Computed values

Formula	Symmetry	Theory	Total magnetic moment per atom [Bohr magnetons per atom]
Ba16LaCu7TaTe7O48	P4/mmm	r2SCAN+U	0.0
tetragonal Ti5Mg3Li2O3N5F2	P4/mmm, no. 123	r2SCAN meta-GGA	0.0
Y15CuTi15WO56	R-3m	r2SCAN meta-GGA	0.0
triclinic ScMgLiTeO6	P1, no. 1	r2SCAN meta-GGA	0.0
Mg3Ti4GeO12	R-3	r2SCAN meta-GGA	0.0
Ti2Cd2B3	R-3m	r2SCAN+rVV10	0.0
orthorhombic Pd5LaCs2As2	Cmcm, no. 63	r2SCAN meta-GGA	0.0
monoclinic Mn4Mg35GeO40	Cm, no. 8	r2SCAN+U	0.0
Ni2GaSi3	Pn-3m	revTPSS	0.0
hexagonal Ga3Y	P6_3/mmc, no. 194	r2SCAN meta-GGA	0.0
rhombohedral Sn6Ca3SrGe2P8	R-3m, no. 166	r2SCAN meta-GGA	0.0
Y4SiTe3	Cmmm	r2SCAN meta-GGA	0.0